Simulation summary

compound; symmetry; case; functional; remark; isotropic hyperfine interaction with the ²⁹Si nucleus [MHz]; anisotropic ²⁹Si hyperfine constant b (A∥ = a + 2b) [MHz]
beta-carborundum; -; C_Si-C_Si associate, 3C polytype, charge +1, spin 1/2, about Cs symmetry, nucleus: Si with 4 C at 1.88 to 1.92 Å, 4.3 Å from the atom with the most spin; DD-PBE0 on HSE06 geometries; the isotropic part lacks core polarization; -12.9; -2.06
diamond cubic elemental silicon; Fd-3m, cubic; Bi_Si-Vac_Si associate, charge -1, spin 1, about C3v symmetry, nucleus: Si with 4 Si at 2.36 to 2.37 Å, 3.92 Å from the atom with the most spin, mean of 6 alike; DD-PBE0 on HSE06 geometries; the isotropic part lacks core polarization; -8.80; -1.92